DFT results

indium gallium zinc oxide in #160, substitutional P impurity at the Ga site, ordered model, charge +2, no free-carrier scattering, 1e20 defects/cm³, averaged over directions by r2SCAN + T-matrix and Boltzmann transport (remark: this method missed its lab check on dopants that give free carriers; the defect's scattering is probably a little low; the real, disordered material conducts heat much less well) -> κL at 200 K 34.5 W m-1 K-1, κL at 400 K 15.3 W m-1 K-1, κL at 600 K 10.0 W m-1 K-1
4H-silicon carbide, substitutional Mn impurity at the Si site, 4H polytype, quasi-cubic (k) Si site, charge -2, 5 unpaired electrons, no free-carrier scattering, 1e20 defects/cm³, averaged over directions by PBEsol (partly with r2SCAN force constants) + T-matrix and Boltzmann transport (remark: the same calculation in r2SCAN missed its lab check on dopants that give free carriers; the defect's scattering is probably a little low; leaves out scattering by the defect's spin or reorientation) -> κL at 200 K 351 W m-1 K-1, κL at 400 K 141 W m-1 K-1, κL at 600 K 94.7 W m-1 K-1
alpha-germanium, Ru on a lattice site, neutral, 1e20 defects/cm³ by HSE06 (partly with r2SCAN force constants) + T-matrix and Boltzmann transport (remark: the same calculation in r2SCAN missed its lab check; from a small supercell, whose images affect the defect strongly) -> κL at 200 K 75.7 W m-1 K-1, κL at 400 K 38.9 W m-1 K-1, κL at 600 K 26.3 W m-1 K-1
corundum (aluminum oxide), substitutional Fe impurity at the Al site, charge +2, 3 unpaired electrons, no free-carrier scattering, 1e20 defects/cm³, averaged over directions by r2SCAN + T-matrix and Boltzmann transport (remark: this method missed its lab check on dopants that give free carriers; the defect's scattering is probably a little low; leaves out scattering by the defect's spin or reorientation) -> κL at 200 K 59.5 W m-1 K-1, κL at 400 K 24.1 W m-1 K-1, κL at 600 K 15.9 W m-1 K-1
wurtzite aluminum nitride in #186, substitutional W impurity at the Al site, charge +3, no free-carrier scattering, 1e20 defects/cm³, averaged over directions by HSE06 (partly with r2SCAN force constants) + T-matrix and Boltzmann transport (remark: the same calculation in r2SCAN missed its lab check on dopants that give free carriers; the defect's scattering is probably a little low) -> κL at 200 K 110 W m-1 K-1, κL at 400 K 73.8 W m-1 K-1, κL at 600 K 57.5 W m-1 K-1
magnesia in #225, substitutional Cd impurity at the Mg site, neutral, 1e20 defects/cm³ by r2SCAN + T-matrix and Boltzmann transport (remark: this method missed its lab check) -> κL at 200 K 58.1 W m-1 K-1, κL at 400 K 31.2 W m-1 K-1, κL at 600 K 20.6 W m-1 K-1
diamond (carbon), Mg in an interstitial position, neutral, 1e20 defects/cm³ by HSE06 (partly with r2SCAN force constants) + T-matrix and Boltzmann transport (remark: the same calculation in r2SCAN missed its lab check; from a small supercell, whose images affect the defect strongly) -> κL at 200 K 1170 W m-1 K-1, κL at 400 K 441 W m-1 K-1, κL at 600 K 363 W m-1 K-1
alpha-gallium(III) oxide in #167, substitutional N impurity at the O site, charge -1, no free-carrier scattering, 1e20 defects/cm³, averaged over directions by HSE06 (partly with r2SCAN force constants) + T-matrix and Boltzmann transport (remark: the same calculation in r2SCAN missed its lab check on dopants that give free carriers; the defect's scattering is probably a little low) -> κL at 200 K 24.1 W m-1 K-1, κL at 400 K 10.4 W m-1 K-1, κL at 600 K 6.82 W m-1 K-1
zinc blende GeSi, substitutional P impurity at the Si site, ordered model, charge +1, no free-carrier scattering, 1e20 defects/cm³ by HSE06 (partly with r2SCAN force constants) + T-matrix and Boltzmann transport (remark: the same calculation in r2SCAN missed its lab check on dopants that give free carriers; the real, disordered material conducts heat much less well) -> κL at 200 K 181 W m-1 K-1, κL at 400 K 91.3 W m-1 K-1, κL at 600 K 60.5 W m-1 K-1
bixbyite indium(III) oxide in #206, oxygen vacancies, neutral, 1e20 defects/cm³ by HSE06 (partly with r2SCAN force constants) + T-matrix and Boltzmann transport (remark: the same calculation in r2SCAN missed its lab check; a lower structure may have been missed; this charge state may not be the stable one) -> κL at 200 K 14.4 W m-1 K-1, κL at 400 K 7.42 W m-1 K-1, κL at 600 K 5.32 W m-1 K-1
BN in F-43m, Ru on B's site, charge +1, no free-carrier scattering, 1e20 defects/cm³ by PBEsol (partly with r2SCAN force constants) + T-matrix and Boltzmann transport (remark: the same calculation in r2SCAN missed its lab check on dopants that give free carriers; the defect's scattering is probably a little low; from a small supercell, whose images affect the defect strongly) -> κL at 200 K 437 W m-1 K-1, κL at 400 K 326 W m-1 K-1, κL at 600 K 276 W m-1 K-1
diamond cubic silicon in #227, Co on a lattice site, neutral, 1 unpaired electron, 1e20 defects/cm³ by HSE06 (partly with r2SCAN force constants) + T-matrix and Boltzmann transport (remark: the same calculation in r2SCAN missed its lab check; leaves out scattering by the defect's spin or reorientation; rough, as its electronic state depends on the k-points) -> κL at 200 K 62.1 W m-1 K-1, κL at 400 K 39.7 W m-1 K-1, κL at 600 K 30.4 W m-1 K-1